Q: What does PBEsol give for Cu4MnTe4 (I-42m) (remark: without LO-TO splitting)?
A: The top zone-centre optical mode is 215 1/cm.

Q: What does PBEsol give for Co2PtNi2Al5 (P4/mmm) (remark: without LO-TO splitting)?
A: The top zone-centre optical mode is 382 1/cm.

Q: What does PET-MAD-S 1.6 (machine-learned potential) give for TiNb3C2As2 (P3m1) (remark: without LO-TO splitting)?
A: The top zone-centre optical mode is 546 1/cm.

Task: estimate the PBEsol result for CdHg4SSe4 (Imm2) (remark: without LO-TO splitting).
Answer: top zone-centre optical mode 232 1/cm

Q: What does EAM (force field) give for Fe2PtNi4 (Cm) (remark: without LO-TO splitting)?
A: The top zone-centre optical mode is 296 1/cm.

Task: estimate the PBEsol result for Sc4PtCu2Al (R-3m) (remark: without LO-TO splitting).
Answer: top zone-centre optical mode 313 1/cm

Task: estimate the PBEsol result for NiAgBi2 (P-3m1) (remark: without LO-TO splitting).
Answer: top zone-centre optical mode 177 1/cm

Task: estimate the rVV10 result for TaSn2S4Se2 (C2/m) (remark: without LO-TO splitting).
Answer: top zone-centre optical mode 311 1/cm